Calculated properties

According to DFT-r2SCAN, an O atom (bonded to 2 In and 1 Zn; 3.57 Å from the defect) at interstitial H (charge -1; as a hydroxyl; nearest metals Ga at 2.4 Å, In at 2.6 Å, In at 2.7 Å, Ga at 2.7 Å and Ga at 2.9 Å) in low-density a-InGaZnO<sub>4</sub> (ρ = 5.53 g/cm³) (remark: not checked against measurements; a learned potential made the glass; metals trap two of the electrons, and in HSE06 such forms are almost never as stable as charge +1; without the cell's charged background, about 0.2 eV higher per unit of positive charge; with the core hole its sign may differ) has an initial-state O 1s binding energy relative to the average for oxygen in the defect-free film of -0.66 eV and an initial-state O 1s core-level binding energy shift relative to the same atom in the defect-free structure of -0.06 eV.